DFT results

ZrW2MoN2 (space group P4mm), B substituting for N (next to 1 Mo and 5 W), 6.25% B by DFT-r2SCAN → DOS near EF (about ±0.4 eV) 0.575 states/eV per atom
CaMgZn2Al2 (space group P-3m1) by DFT-HSE06 → DOS near EF (about ±0.4 eV) 0.320 states/eV per atom
MnGa4 (space group R-3m), Fe substituting for Ga, 1 in 24 by DFT-PBEsol → DOS near EF (about ±0.4 eV) 0.374 states/eV per atom, DOS spin polarization near EF -5.37 %, net spin magnetic moment per cell 2.064 Bohr magnetons, largest local spin magnetic moment μ_spin 2.140 Bohr magnetons
TaW4 (space group I4/m, #87), neutral tungsten vacancy, 25 atoms/cell by r2SCAN+SOC → DOS near EF (about ±0.4 eV) 0.482 states/eV per atom
Ba3Ga2Al3 (space group P63/mmc), La substituting for Ba (14-fold site), 1 in 12 by DFT-HSE06 → DOS near EF (about ±0.4 eV) 0.329 states/eV per atom
Ir3RhSi4 (space group Pm, #6) by r2SCAN+SOC → DOS near EF (about ±0.4 eV) 0.341 states/eV per atom
CaFe2Al3 (space group Cmcm), neutral Fe vacancy, 24-atom cell by WC → DOS near EF (about ±0.4 eV) 0.753 states/eV per atom, DOS spin polarization near EF -26.54 %, net spin magnetic moment per cell 10.16 Bohr magnetons, largest local spin magnetic moment μ_spin 1.634 Bohr magnetons
Mg2CdS2Te (space group Cm) by optB88-vdW → DOS near EF (about ±0.4 eV) 0.101 states/eV per atom